Computed values

| crystal | symmetry | case | theory | remark | net magnetic moment μ [μB per atom] |
|---|---|---|---|---|---|
| (101)-oriented tetragonal Co₂CuAl₄ surface | I4/mmm | 11.0 Å thick layer | GGA-PBEsol | - | 0.2 |
| (111)-oriented cubic Co₃Ni surface | Pm-3m | 4.0 Å thick layer | rev-vdW-DF2 | doubtful | 1.4 |
| Fe3PtNi2 | Pmma | (100) surface, 7.3 Å film | BEEF-vdW | - | 1.7 |
| (100)-oriented tetragonal Cs₂NiCl₅ surface | I4mm | 18.0 Å thick layer | r²SCAN | - | 0.1 |
| tetragonal Fe₁₀B₄GaGe | I422 | - | MVS | - | 1.5 |
| hexagonal VCo₆Ge₆ | P6/mmm | - | r²SCAN | - | 0.6 |
| (11-20)-oriented trigonal NiRhF₆ surface | P312 | 9.5 Å thick layer | HSE06 | - | 0.4 |
| monoclinic FePd₄Co₂Pt₂ | C2/m | - | TASK | - | 1.1 |
| MgMnGe | P4/nmm | - | LDA | - | 0.6 |
| (100)-oriented tetragonal CoNi₂Cu surface | I4/mmm | 5.2 Å thick layer | mTASK | - | 0.9 |
| (100)-oriented tetragonal CePd₂Si₂ surface | I4/mmm | 4.1 Å thick layer | HSE06 | - | 0.2 |
| (010)-oriented monoclinic MoGaO₃ surface | C2/c | 9.1 Å thick layer | GGA-PBEsol | not the ground state; doubtful: the cell's symmetry or starting geometry may have kept it from a lower structure | 0.2 |
| (110)-oriented cubic Ba₂PoMnO₆ surface | Fm-3m | 11.6 Å thick layer | r²SCAN+rVV10 | not the ground state | 0.3 |
| (11-20)-oriented rhombohedral Ir₃Co surface | R-3m | 5.4 Å thick layer | r²SCAN | - | 0.6 |
| monoclinic MnFe₄PtNi₂ | Cm | - | r²SCAN | - | 2.1 |
| (10-11)-oriented rhombohedral NaMnCl₃ surface | R-3 | 5.4 Å thick layer | HSE12s | - | 1.0 |
| monoclinic NaErCl₄ | P2/c | - | GGA-PBEsol | - | 0.5 |
| (100)-oriented tetragonal Ni₄Au₃ surface | I4/mmm | 4.1 Å thick layer | r²SCAN | - | 0.5 |
| tetragonal CrPd₄ | I4/m | - | HSEsol | not the ground state | 0.7 |
| cubic HfIrCoIn | F-43m | - | HSE06 | - | 0.3 |
| (10-10)-oriented hexagonal Sc₂FeCo₃ surface | P6₃/mmc | 12.6 Å thick layer | HSE06 | - | 1.0 |
| (100)-oriented monoclinic Zn₂Cr₃O₈ surface | C2/m | 9.5 Å thick layer | rMS-RPBEl | - | 0.5 |
| (11-20)-oriented ilmenite-type NiTiO₃ surface | - | 7.5 Å thick layer | HSE06 | not the ground state | 0.4 |
| Mg3Gd | Fm-3m | - | optB86b-vdW+U+SOC | not the ground state | 1.8 |